| Crystal | Symmetry | System | Theory | Remark | Result |
|---|---|---|---|---|---|
| Ca3YPt4 | I4/mmm | neutral Y-on-Ca antisite (8-fold site), 32-atom cell, from the pure elements | r2SCAN+SOC | doubtful: it includes the strain energy of another functional's geometry | E_form -1.1 eV |
| Cs3Te2Se2 | P-1, triclinic | - | GGA-PBEsol | - | formation energy from the elements -0.8 eV per atom |
| Al4NiPtCo2 | R-3m, rhombohedral | neutral cobalt-on-nickel antisite (CoNi), 32-atom cell | r²SCAN | - | N(E) within ~0.4 eV of EF 0.246 states/eV per atom; DOS spin polarization near EF 32.27 %; net spin magnetization integrated over the cell 9.408 μB; largest single-site spin moment (m_max) 1.199 μB |
| MoHfO4 (100) | Cmmm, orthorhombic | 13.4 Å film | HSE | doubtful | EA 5.0 eV |